DD-r2SCANH with spin-orbit coupling predicts that zinc titanium nitride (ZnTiN2) [Pmc21] has a DD-r2SCANH minimum direct gap minus fundamental gap of 0.43 eV.

r2SCAN+rVV10 predicts that SbAsSe4 [C2] has a V/N of 27.0 Å³ per atom.

r²SCAN gives the (01-11) surface plane of aluminum vanadate (AlVO4) [P3121] a surface formation energy of 0.98 J m-2.

r2SCAN+rVV10 gives CuSb2 [Pnnm] a magnetization M of 0.00 μB/atom.

r²SCAN gives Mn2CuHg [Fm-3m] a mass density of 9.87 g cm⁻³, an energy relative to competing phases of 147 meV atom⁻¹, an energy of cohesion of 2.65 eV atom⁻¹ and a density of states at the Fermi level of 0.54 per eV per atom.

G0W0 from r2SCAN, before the exciton predicts that C26H26O2N10S14 [P-1] has a theoretical E_g (G0W0, no excitonic correction) of 2.58 eV.

r²SCAN predicts that Mn3Zn2Ge5 [Cmcm] has a V/N of 17.1 Å³ per atom.

r2SCAN+U gives SrCu2O3 [I41/amd] an energy of the lowest non-altermagnetic order relative to the lowest altermagnetic order of -7.7 meV per magnetic atom.

r2SCAN+U predicts that MgTi3O4 [Pm-3m] has an enthalpy of formation of -2.59 eV atom⁻¹.

r²SCAN gives Mn3RuH [P4/mmm] a magnetization M of 0.89 μB/atom.

HSE06 predicts that ordered Rb0.75Li0.25O2 [I4/mmm] has a theoretical smallest direct gap of 0.45 eV.

r2SCAN+U+rVV10 predicts that Fe2O2(OH) [P1] has a mass density of 4.22 g cm⁻³ and an energy relative to competing phases of 54 meV atom⁻¹.

r²SCAN gives V-phase Sc2AlSi2 an enthalpy of formation of -0.74 eV atom⁻¹.

r2SCAN+rVV10 gives BiAsS3 [Pmc21] a theoretical smallest direct gap of 1.46 eV.

r2SCAN+rVV10 predicts that NiAs2S4 [P21/c] has a V/N of 20.1 Å³ per atom.

r2SCAN+rVV10 gives Au2RuTe3 [C2/c] (no spin) an enthalpy of formation of -0.16 eV atom⁻¹.